DFT results

1. In dangling bond (backed by two P and one O) with Si in place of the In near the interface of Al2O3 on In-terminated InP(001), within InP at 0.3 Å from interface 2, formed by Al2O3 and the lower InP(001) surface ending in a cation plane: TASK (remark: one site in one model; the defect moves or rebonds away from this site; the same calculation in HSE06 missed its lab check) energy of the +2/+1 transition level relative to the valence-band edge of InP 1.05 eV